First-principles data

Compound  System  Theory  Remark  Result
(111) surface of silicon with every outermost atom terminated by a single hydrogen atom  etch step (*Si)3SiH + Br(g) → (*Si)3Si• + HBr(g) (Br• taking H), simulation cell of 1.15 nm²  r2SCAN+rVV10  the saddle may be that of another motion; without the halogen atom's spin-orbit coupling  zero-point vibrational energy (ZPVE) contribution to the transition state energy relative to isolated reactants -0.07 eV
silicon-rich hydrogenated amorphous silicon nitride (SiN:H) with 13% H (modelled as Si52N56H16)  reaction Si-H + HBr → Si-Br + H2 of one molecule with one Si-H bond, at one 1.48 Å bond picked as typical, with the attacked Si bonded to 1 H, 2 N and 1 Si, and the leaving H to 1 Si  r2SCAN+rVV10  the glass is a bond-switching model; the highest of 3 saddles; rough, as the saddle's unstable mode wasn't resolved; a higher saddle may lie on the way  ZPE of the transition state minus that of the free gas and the empty glass 0.09 eV
amorphous Si3N4 with 4.3 NH2 and 4.3 NH per nm²  etch step (*N)3SiF + HCl(g) → (*N)2SiClF + *NH (HCl breaking the Si-N back bond), at the Si that starts bonded to F at 1.61, N at 1.74, N at 1.74 and N at 1.75 Å, whose 1.74 Å bond breaks, 1.16 nm² cell  r2SCAN+rVV10  one patch of a glass that a learned potential made; one site of one small amorphous model; the saddle covers only a later part of the step; the surface is metastable, as it has a lower form  zero-point vibrational energy (ZPVE) contribution to the transition state energy relative to isolated reactants 0.12 eV
non-crystalline GeSe  reaction Ge-Se + HF → Ge-F + H-Se of one molecule with one Ge-Se bond, attack on Ge bonded to 4 Se, cleaving one 2.4 Å bond to Se that bridges 2 Ge at 94°, site chosen for low product energy  r2SCAN+rVV10  a learned potential made the glass; other bonds change too  ZPE of the transition state minus that of the free gas and the empty glass -0.05 eV